crystal; case; theory; remark; change in adsorption energy from the clean surface (positive if weaker) [eV]
chd adsorbed on Ru(0001) precovered with 1.3 dmbd per nm²; 1.59 nm² cell, chd: 1,3-cyclohexadiene, dmbd: 2,3-dimethylbutadiene; r2SCAN+rVV10//rev-vdW-DF2; "the same calculation in rev-vdW-DF2 missed its lab check on clean surfaces; the clean surface's cell may differ in width"; 0.39